First-principles data

With DFT-r2SCAN, we obtain for orthorhombic CuZn3Ga in Cmcm a reflectance (450 nm) of 76 %, a reflectance (550 nm) of 72 %, a reflectance (633 nm) of 69 % and a reflectance (650 nm) of 69 %.
With DFT-r2SCAN, we obtain for tetragonal Sr2ZnReO6 in I4/m a reflectance (450 nm) of 21 %, a reflectance (550 nm) of 17 %, a reflectance (633 nm) of 16 % and a reflectance (650 nm) of 15 %.
With DFT-r2SCAN, we obtain for tetragonal BaAu2Al2 in I4/mmm a reflectance (450 nm) of 63 %, a reflectance (550 nm) of 61 %, a reflectance (633 nm) of 62 % and a reflectance (650 nm) of 61 %.
With DFT-r2SCAN, we obtain for Pd3Bi2S2 in I213 a reflectance (450 nm) of 50 %, a reflectance (550 nm) of 50 %, a reflectance (633 nm) of 51 % and a reflectance (650 nm) of 52 %.
Calculations on tetragonal YZnSn2 in P4/mmm with DFT-r2SCAN yield a reflectance (450 nm) of 67 %, a reflectance (550 nm) of 67 %, a reflectance (633 nm) of 68 % and a reflectance (650 nm) of 69 %.
Calculations on tetragonal LaYB12 in P4/mmm with DFT-r2SCAN yield a reflectance (450 nm) of 26 %, a reflectance (550 nm) of 18 %, a reflectance (633 nm) of 6 % and a reflectance (650 nm) of 6 %.
With DFT-r2SCAN, we obtain for Y4Zn2GaAl in R-3m a reflectance (450 nm) of 54 %, a reflectance (550 nm) of 57 %, a reflectance (633 nm) of 55 % and a reflectance (650 nm) of 55 %.
Calculations on orthorhombic RhBi3 in Pnma with r2SCAN+rVV10 yield a reflectance (450 nm) of 55 %, a reflectance (550 nm) of 57 %, a reflectance (633 nm) of 57 % and a reflectance (650 nm) of 57 %.
Calculations on orthorhombic Zn2Sn in Cmcm with DFT-r2SCAN yield a reflectance (450 nm) of 84 %, a reflectance (550 nm) of 83 %, a reflectance (633 nm) of 83 % and a reflectance (650 nm) of 83 %.
With DFT-r2SCAN, we obtain for orthorhombic CaRh5Sb2 in Immm a reflectance (450 nm) of 55 %, a reflectance (550 nm) of 61 %, a reflectance (633 nm) of 62 % and a reflectance (650 nm) of 61 %.
Calculations on monoclinic La3Ni2Cu4 in C2/m with DFT-r2SCAN yield a reflectance (450 nm) of 55 %, a reflectance (550 nm) of 55 %, a reflectance (633 nm) of 57 % and a reflectance (650 nm) of 57 %.
With DFT-r2SCAN, we obtain for monoclinic FeGeP6 in C2/m a reflectance (450 nm) of 48 %, a reflectance (550 nm) of 45 %, a reflectance (633 nm) of 45 % and a reflectance (650 nm) of 45 %.
Calculations on Nb3Mo3Si2 in R32 with DFT-r2SCAN yield a reflectance (450 nm) of 57 %, a reflectance (550 nm) of 59 %, a reflectance (633 nm) of 57 % and a reflectance (650 nm) of 57 %.
With DFT-r2SCAN, we obtain for tetragonal UFe2Ge2 in I4/mmm a reflectance (450 nm) of 41 %, a reflectance (550 nm) of 47 %, a reflectance (633 nm) of 48 % and a reflectance (650 nm) of 49 %.
With r2SCAN+rVV10, we obtain for half-Heusler YPtBi a reflectance (450 nm) of 53 %, a reflectance (550 nm) of 49 %, a reflectance (633 nm) of 49 % and a reflectance (650 nm) of 49 %.
With DFT-r2SCAN, we obtain for monoclinic Ca3Au2Sn2 in C2/m a reflectance (450 nm) of 52 %, a reflectance (550 nm) of 51 %, a reflectance (633 nm) of 47 % and a reflectance (650 nm) of 47 %.
With DFT-r2SCAN, we obtain for monoclinic Ni2Au3Zn4 in C2/m a reflectance (450 nm) of 56 %, a reflectance (550 nm) of 56 %, a reflectance (633 nm) of 62 % and a reflectance (650 nm) of 63 %.
Calculations on monoclinic Mg3RhIn in C2/m with DFT-r2SCAN yield a reflectance (450 nm) of 58 %, a reflectance (550 nm) of 55 %, a reflectance (633 nm) of 54 % and a reflectance (650 nm) of 54 %.
With DFT-r2SCAN, we obtain for orthorhombic Mg8Pd2Pt in Immm a reflectance (450 nm) of 60 %, a reflectance (550 nm) of 61 %, a reflectance (633 nm) of 78 % and a reflectance (650 nm) of 80 %.
Calculations on V5Cr4Au in P4/mmm with DFT-r2SCAN yield a reflectance (450 nm) of 59 %, a reflectance (550 nm) of 55 %, a reflectance (633 nm) of 50 % and a reflectance (650 nm) of 50 %.
With r2SCAN+rVV10, we obtain for tetragonal SrMgSb2 in I4/mmm a reflectance (450 nm) of 34 %, a reflectance (550 nm) of 23 %, a reflectance (633 nm) of 21 % and a reflectance (650 nm) of 22 %.
With r2SCAN+rVV10, we obtain for monoclinic La6CP2Se3 in C2/m a reflectance (450 nm) of 27 %, a reflectance (550 nm) of 25 %, a reflectance (633 nm) of 20 % and a reflectance (650 nm) of 19 %.
With DFT-r2SCAN, we obtain for Sr2Pt3InSi4 in P-4m2 a reflectance (450 nm) of 41 %, a reflectance (550 nm) of 43 %, a reflectance (633 nm) of 55 % and a reflectance (650 nm) of 57 %.
Calculations on monoclinic Zr3Zn2Ga4 in C2/m with DFT-r2SCAN yield a reflectance (450 nm) of 46 %, a reflectance (550 nm) of 48 %, a reflectance (633 nm) of 50 % and a reflectance (650 nm) of 50 %.